Computed values

| Crystal | System | Method | Remark | Nearest-neighbour Pd–O distance, charge state +5 [Å] |
|---|---|---|---|---|
| ferroelectric LN | Pd in an interstitial position (Pd_i) | HSE06 | this charge state isn't settled | 1.95 |